crystal, symmetry, system, experiment, method, remark, result
chromium diselenide, P-3m1, uniaxially strained by +3% along [11-20], -, r²SCAN+rVV10, -, N(E) within ~0.2 eV of EF 0.514 states/eV per atom; mean carrier speed at the Fermi energy 4.601 10⁵ m/s; spin polarization ratio near the Fermi energy 47.97 %; highest spin magnetic moment among all atomic sites 2.938 μB
Ge2Al2Te5, P-3m1, -, -, r²SCAN+rVV10, doubtful, N(E) within ~0.2 eV of EF 0.107 states/eV per atom
MoZrS4, P-6m2, -, -, LDA (VWN), doubtful, N(E) within ~0.2 eV of EF 0.197 states/eV per atom
ordered Sn0.5Si0.125Ge0.375, P3m1, +1.2% shear deformation between [0001] and [11-20], -, DFT-PBE, -, N(E) within ~0.2 eV of EF 0.035 states/eV per atom; strain energy 0.338 meV per atom; τ 0.315 GPa
Zn4Ni3Cu, I4/mmm, -, -, LAK, -, N(E) within ~0.2 eV of EF 0.325 states/eV per atom
Ni3PdGe4, Pm, under an applied pressure of 6 GPa, -, DFT-PBEsol, -, N(E) within ~0.2 eV of EF 0.321 states/eV per atom
B2 ruthenium monoaluminide, -, -, -, DFT (r2SCAN), -, N(E) within ~0.2 eV of EF 0.746 states/eV per atom; mean carrier speed at the Fermi energy 5.871 10⁵ m/s
ordered Sn0.5Ge0.4Si0.1, Cm, uniaxially strained by +2% along [010], -, DFT (LDA), -, N(E) within ~0.2 eV of EF 0.081 states/eV per atom; strain energy 3.043 meV per atom; uniaxial stress (tension positive) 1.774 GPa
NbTiGe2Si2, C2, uniaxially strained by -0.5% along [100], -, DFT-PBE, -, N(E) within ~0.2 eV of EF 0.274 states/eV per atom
SnAu2InAg, P3m1, -2.4% (10-10) biaxial strain, -, DFT-PBE, -, N(E) within ~0.2 eV of EF 0.354 states/eV per atom; direction-averaged in-plane stress σip (positive for tension) -0.280 GPa
B2 titanium nickelide, -, -, -, DFT (r2SCAN), -, N(E) within ~0.2 eV of EF 1.249 states/eV per atom; mean carrier speed at the Fermi energy 3.643 10⁵ m/s
Ba2PSbSe6, Fm-3m, at the lattice parameters of Ba2PSbS6, -, revPBE+D3(BJ), -, N(E) within ~0.2 eV of EF 0.462 states/eV per atom
CsCl-type AlPd, -, under an applied pressure of 10 GPa, -, DFT-PBEsol, -, N(E) within ~0.2 eV of EF 0.310 states/eV per atom; mean carrier speed at the Fermi energy 9.872 10⁵ m/s
Pt2Si3, P63/mmc, +2.4% (0001) biaxial strain, -, DFT (r2SCAN), -, N(E) within ~0.2 eV of EF 0.264 states/eV per atom; strain energy 19.39 meV per atom; direction-averaged in-plane stress σip (positive for tension) 7.813 GPa
Li2FeTe2, P-4m2, -0.5% biaxial strain in the (001) plane, -, DFT-PBEsol, not the ground state, N(E) within ~0.2 eV of EF 0.895 states/eV per atom; spin polarization ratio near the Fermi energy -83.27 %; highest spin magnetic moment among all atomic sites 3.210 μB; strain energy 0.189 meV per atom; direction-averaged in-plane stress σip (positive for tension) -0.204 GPa
silver(I) orthoborate, R32, uniaxially strained by -2.4% along [0001], -, DFT (LDA), "doubtful: the average over energy may be far from the value at the Fermi level itself, and can even change the other way", N(E) within ~0.2 eV of EF 0.222 states/eV per atom
L12 ZnPt3, -, at the lattice parameters of Pt3Ag, -, rVV10, -, N(E) within ~0.2 eV of EF 1.082 states/eV per atom
ordered Si1.5Ge0.5Pd, F222, -, -, DFT (r2SCAN), -, N(E) within ~0.2 eV of EF 0.370 states/eV per atom
InCuH2O2, C2, -, -, AM05, -, N(E) within ~0.2 eV of EF 0.038 states/eV per atom
AgAl, R-3m, -1% uniaxial strain along [1-100], -, DFT-PBEsol, -, N(E) within ~0.2 eV of EF 0.344 states/eV per atom; strain energy -0.076 meV per atom; uniaxial stress (tension positive) -0.119 GPa
InB3N2As2, R3m, -, -, DFT-PBEsol, -, N(E) within ~0.2 eV of EF 0.093 states/eV per atom
ordered NbW0.5Mo0.5, P2/m, -, -, DFT (LDA), -, N(E) within ~0.2 eV of EF 0.576 states/eV per atom; mean carrier speed at the Fermi energy 6.835 10⁵ m/s; G_VRH 89.16 GPa; VRH Young's modulus 239.2 GPa; ν (Hill average) 0.342; longitudinal wave velocity of the polycrystalline aggregate 5.531 km s⁻¹
lanthanum iron oxide, Pm-3m, -, "LaFeO3 (orthorhombic perovskite, Pnma): ordered moment 4.4 μB (for Fe, neutron diffraction)", PW91, -, N(E) within ~0.2 eV of EF 0.443 states/eV per atom; spin polarization ratio near the Fermi energy -56.94 %; highest spin magnetic moment among all atomic sites 2.573 μB
Fe3NiB4, Pm, -, -, DFT-PBEsol, -, N(E) within ~0.2 eV of EF 0.589 states/eV per atom; spin polarization ratio near the Fermi energy -65.49 %; highest spin magnetic moment among all atomic sites 0.891 μB
cubic perovskite SrCoO3, Pm-3m, +1% biaxial strain in the (111) plane, "unstrained SrCoO3 (cubic perovskite, Pm-3m): ordered moment 2.1 μB (polycrystal, for Co, electrochemical synthesis)", DFT-PBEsol, -, N(E) within ~0.2 eV of EF 0.669 states/eV per atom; spin polarization ratio near the Fermi energy -74.57 %; highest spin magnetic moment among all atomic sites 1.825 μB; strain energy 2.177 meV per atom; direction-averaged in-plane stress σip (positive for tension) 3.368 GPa
Sn2CuPd3, Immm, -, -, DFT-PBE, -, N(E) within ~0.2 eV of EF 0.424 states/eV per atom; G_VRH 25.47 GPa; VRH Young's modulus 71.09 GPa; ν (Hill average) 0.395; longitudinal wave velocity of the polycrystalline aggregate 3.924 km s⁻¹; transverse elastic wave velocity in the polycrystal 1.632 km s⁻¹
SnVSe4, -, "sheet, uniaxial ε = -2% along the shortest lattice translation", -, DFT-PBE, -, N(E) within ~0.2 eV of EF 0.373 states/eV per atom
MoTa2NbC4, Pmm2, at 5 GPa, -, DFT-PBEsol, -, N(E) within ~0.2 eV of EF 0.615 states/eV per atom
TaLaCa2N4, I-4m2, -, -, AM05, doubtful, N(E) within ~0.2 eV of EF 0.048 states/eV per atom
ZnCdNiFe, Pmm2, +2.4% (001) biaxial strain, -, DFT (LDA), -, N(E) within ~0.2 eV of EF 0.806 states/eV per atom; mean carrier speed at the Fermi energy 2.701 10⁵ m/s; spin polarization ratio near the Fermi energy -57.93 %; highest spin magnetic moment among all atomic sites 2.605 μB
AlGaNAs, P3m1, "(0001) biaxial strain, ε∥ = -3%, ε⊥ = 0", -, DFT-PBEsol, -, N(E) within ~0.2 eV of EF 0.164 states/eV per atom; strain energy 22.40 meV per atom; direction-averaged in-plane stress σip (positive for tension) -7.786 GPa
tungsten mononitride, C2/m, -, -, revPBE, -, N(E) within ~0.2 eV of EF 0.203 states/eV per atom; mean carrier speed at the Fermi energy 5.848 10⁵ m/s